Mn<sub>3</sub>CoPtNi<sub>5</sub> [Pm] by BEEF-vdW (remark: doubtful: it includes the strain energy of another functional's geometry) => formation energy -0.02 eV/atom
Fe<sub>2</sub>NiRhGe<sub>8</sub> [Immm] by GGA-PBEsol => magnetic moment 0.12 μB/atom